Ga solute at the (112̄1)[11̄00] symmetrical tilt grain boundary in hcp Ru, on the Ru site under the strongest compression, 1 solute/0.84 nm² by r2SCAN (remark: this method missed its lab check) -> solute segregation energy, referenced to a substitutional site in bulk Ru (negative values favour segregation) -0.20 eV